Simulation summary

Crystal  Symmetry  System  Theory  Remark  Result
YNiC2  Amm2, no. 38  -  r²SCAN+rVV10  -  volume 12 Å³/atom
ordered TiSe0.5S0.5  Pmc2_1, no. 26  periodic 1/1 multilayer  DFT-PBEsol  doubtful: the average over energy may be far from the value at the Fermi level itself, and can even change the other way  density of states within about 0.4 eV of the Fermi level 0.598 states/eV per atom
HfTiSiGe  Pm, no. 6  -  DFT-PBEsol  -  density of states within about 0.4 eV of the Fermi level 0.357 states/eV per atom
Th2Sn3Bi3  R-3m  2 + 2 superlattice  DFT (LDA)  -  density of states within about 0.4 eV of the Fermi level 0.611 states/eV per atom